formula; symmetry; case; theory; remark; surface energy [J/m2]
orthorhombic Au₄CsCu(110) surface; No. 65; -; DFT-r2SCAN; -; 0.53
hexagonal Co₃GaSc₂(101̄1) surface; No. 194; -; DFT-r2SCAN; -; 1.98
orthorhombic B₃TaTi(131) surface; No. 63; -; DFT-r2SCAN; -; 3.23
monoclinic tetraarsenic tetrasulfide (As₄S₄); No. 15; (010) facet; r2SCAN+rVV10; -; 0.19
rhombohedral C₂MgSi₂(0001) surface; No. 166; -; DFT-r2SCAN; may be polar; 2.29
Ti2TaO2N; P3121; (20-23) surface; DFT-r2SCAN; -; 2.18
orthorhombic AlBCu₂Li₄S₁₀Sn₂(510) surface; No. 17; -; DFT-r2SCAN; -; 0.51
monoclinic ClGaMgS₃Zn(100) surface; No. 7; -; DFT-r2SCAN; -; 0.05
Li2Mg3Hg3SiS9; Cm; (100) surface; DFT-r2SCAN; may be polar; 0.46
tetragonal Bi₂Mg₅Te₂(103) surface; No. 122; -; r2SCAN+rVV10; perhaps lowered by a distortion; 0.56
monoclinic Ag₅In₅O₄₈S₁₂Tl₂(101̄) surface; No. 10; -; DFT-r2SCAN; -; 0.37
trigonal AgAlZn(101̄1) surface; No. 164; -; DFT-r2SCAN; -; 0.77
rhombohedral Ac₂GeMgO₆(101̄7) surface; No. 155; -; DFT-r2SCAN; -; 1.20
rhombohedral Re₂Zr(0001) surface; No. 166; -; DFT-r2SCAN; -; 2.90
monoclinic Ca₄In₇O₁₆Rh(100) surface; No. 6; -; DFT-r2SCAN; may be polar; 1.35
Ti2AsTe; P-6m2; (20-21) surface; DFT-r2SCAN; -; 0.71